{"formula": "In2GaP2Sb(11-20)", "sg": "P3m1", "case": "4.3 Å slab", "xc": "HSE06", "electron affinity (EA) [eV]": 3.44}
{"formula": "GaAlPSb(11-20)", "sg": "P3m1", "case": "4.1 Å slab", "xc": "PBEsol", "VBM depth below vacuum [eV]": 5.47}
{"formula": "Mg3SiO5", "sg": "P4/nmm", "xc": "SevenNet-l3i5 (machine-learned potential)", "elastic stiffness coefficient c44 [GPa]": 93.62, "max. Γ phonon freq. (computed cell) [cm-1]": 982.5, "Voigt-Reuss-Hill Poisson ratio ν_VRH": 0.273, "longitudinal sound velocity v_l (polycrystalline) [km s⁻¹]": 8.666, "transverse sound velocity v_t of the polycrystalline aggregate [km s⁻¹]": 4.842, "Debye temperature derived from elastic moduli [K]": 726.9}
{"formula": "NiCuSi", "sg": "F-43m", "case": "(110) surface, 5.7 Å film", "xc": "PET-OMat-S (machine-learned potential)", "surface energy σ [J/m^2]": 1.36}